Calculated properties

Crystal & Space group & Functional & E$_{mix}$ (ref. Li$_{2}$HgSiSe$_{4}$ and Ag$_{2}$HgSiSe$_{4}$, both Pmn21) [meV/atom] \\
\hline
LiAgHgSiSe$_{4}$ & Pc & GGA-PBEsol & -1.634 \\